Simulation summary

GaAl4As5 [Imm2], -0.5% uniaxial strain along [001] by GFN1-xTB (tight binding) => energy relative to the unstrained cell 0.084 meV/atom, uniaxial stress, positive in tension -0.240 GPa
Ge1 Si2 [Imm2], (001) in-plane biaxial strain of +1.6% by r2SCAN => energy relative to the unstrained cell 5.437 meV/atom, mean in-plane stress, positive in tension 2.636 GPa
ordered Si0.5Ge0.5 [Cm], (001) in-plane biaxial strain of -1.6% by Tersoff (force field) => energy relative to the unstrained cell 6.980 meV/atom, mean in-plane stress, positive in tension -3.354 GPa
Cd7 S3 Se2 Te2 [Imm2], (010) in-plane biaxial strain of -1% by SevenNet-l3i5 (machine-learned potential) => energy relative to the unstrained cell 1.235 meV/atom, mean in-plane stress, positive in tension -0.662 GPa
S1 Se1 W1 [R3m], (0001) in-plane biaxial strain of -0.75% by SevenNet-l3i5+D3(BJ) (machine-learned potential) => energy relative to the unstrained cell 1.554 meV/atom, mean in-plane stress, positive in tension -1.849 GPa
BaSnP2O8 [C2/m], -4.5% uniaxial strain along [010], other dimensions held by MACE-MPA-0 (machine-learned potential) => energy relative to the unstrained cell 17.81 meV/atom, uniaxial stress, positive in tension -8.840 GPa
Al4P2BiSb [Pmm2], +2.4% uniaxial strain along [010] by PBE+D3(BJ) => energy relative to the unstrained cell 4.143 meV/atom, uniaxial stress, positive in tension 2.159 GPa
ordered CdS0.5Se0.5 [P3m1], +1.5% uniaxial deformation along [0001] by Stillinger-Weber (force field) => energy relative to the unstrained cell 1.824 meV/atom, uniaxial stress, positive in tension 1.552 GPa
rock-salt LaN [Fm-3m], +2% biaxial strain in the (001) plane by MACE-MPA-0 (machine-learned potential) => energy relative to the unstrained cell 8.505 meV/atom, mean in-plane stress, positive in tension 3.477 GPa
InBNSb [P3m1], +1.5% biaxial strain in the (11-20) plane by PET-MAD-S 1.6 (machine-learned potential) => energy relative to the unstrained cell 4.535 meV/atom, mean in-plane stress, positive in tension 2.757 GPa
monoclinic hafnium oxide, +2% strain along the [010] axis, no transverse cell relaxation by PET-OMAD-S (machine-learned potential) => energy relative to the unstrained cell 5.667 meV/atom, uniaxial stress, positive in tension 7.870 GPa
Ag5 Cu1 Sn2 [Pm], biaxially strained by +3% in the (001) plane, cell otherwise fixed by PET-OMat-S (machine-learned potential) => energy relative to the unstrained cell 15.21 meV/atom, mean in-plane stress, positive in tension 4.038 GPa
CoAl [P213], +3.6% biaxial strain in the (111) plane, other dimensions held by EAM (force field) => energy relative to the unstrained cell 15.93 meV/atom, mean in-plane stress, positive in tension 4.685 GPa
Cd1 Se3 Te4 Zn6 [R3m], (0001) in-plane biaxial strain of +3% by PBEsol => energy relative to the unstrained cell 13.58 meV/atom, mean in-plane stress, positive in tension 2.760 GPa
ordered In0.75Ga0.25P [P-43m], -1.2% uniaxial deformation along [110] by PBEsol => energy relative to the unstrained cell 1.098 meV/atom, uniaxial stress, positive in tension -1.194 GPa
Ag3 In2 Sn1 [P4/mmm], +1.5% uniaxial deformation along [100] by PBEsol (remark: doubtful) => energy relative to the unstrained cell 0.546 meV/atom